DFT results

Within r2SCAN+D3(BJ), a Cu(111) slab (Fm-3m) (16.8 Å slab) is found to have a mean density of states in a window of roughly ±0.2 eV centred on EF of 0.306 states/eV per atom.